Calculated properties

Compound	Case	Functional	Remark	Result
N replacing O, with added H, close to the interface of the a-SiO2/a-InGaZnO4 heterostructure, model no. 2	6.4 Å into the a-InGaZnO4 from interface 1	r²SCAN	one site in one model; one charge is only metastable; the glass itself may hold the carrier; its depth differs with its charge; the same calculation in HSE06 missed its lab check	ε(+1/0) − E_VBM, a-InGaZnO4 -0.09 eV
adsorbate-free Cu(100)	C atom (in C6H5CoO; bonded to O and Co, and to 2 Cu of the surface) of the adsorbed product of the step CoCp(CO)2 → Co(C5H5)(CO)* + CO*, adsorption density 0.99 nm⁻²	r2SCAN ΔSCF on r2SCAN+rVV10 geometries	not checked against measurements; the product may have lower forms	vacuum-referenced C 1s binding-energy shift ΔE_b (adsorbate-free work function φ added) from C attached to O and Co in gaseous (η⁵-C₅H₅)Co(CO)₂ -2.65 eV; initial-state part of the C 1s shift (relative to C bonded to O and Co in gaseous CoCp(CO)2, after adding the adsorbate-free surface's work function) 0.48 eV; final-state (screening) part of the C 1s shift (relative to C bonded to O and Co in gaseous CoCp(CO)2, after adding the adsorbate-free surface's work function) -3.13 eV
clean distorted cubic TaN(100) surface with an adsorbed Zn_4 cluster	lowest-energy isomer identified, without surface reaction	r2SCAN+rVV10	this method missed its lab check; the slab's magnetism may be an artefact; a soft, vacancy-free slab, unlike the real crystal	island binding energy per atom with respect to well-separated adatoms (> 0 if bound) 0.31 eV; energy required to detach a single atom from the cluster onto the bare surface as an isolated adatom 0.34 eV; energy per metal atom referenced to the bulk phase of the metal 0.57 eV; binding energy per atom relative to free atoms (positive = bound) 1.11 eV; reaction energy for dissociation into adsorbed fragments of 2 and 2 atoms 0.59 eV
substitutional chlorine impurity (Cl_O) in an amorphous oxide of In and Zn in the atomic ratio 1:5	mean across sites	DD-PBE0 + transition-state theory with r2SCAN prefactors	a learned potential made the glass; not checked against measurements; a lower hop is often missed; one hop doesn't show how mobile it is	log10 of the lowest-barrier hop rate per second, charge +1, Cl moving to another site, at 100 °C -3.9; log10 of the lowest-barrier hop rate per second, charge +1, Cl moving to another site, at 250 °C 0.9; log10 of the lowest-barrier hop rate per second, charge +1, Cl moving to another site, at 400 °C 3.5